Simulation summary

Task: estimate the r2SCAN+rVV10 result for the reaction Cl* + H* → HCl(g) (recombinative desorption) at the two atoms of one dimer (Si-Cl and Si-H) on otherwise clean Si(001)-2×1, calculated in a cell of four dimers (1.18 nm² cell).
Answer: ΔE$_{ZPE}$ of the reaction, with the products at infinite separation -0.08 eV